Computed values

LaNi2Sb2 in P4/nmm by r²SCAN → DOS at E_F with SOC 0.43 per eV per atom
Au3Sc2Zn5 in Cmc21 by r²SCAN → DOS at E_F with SOC 0.38 per eV per atom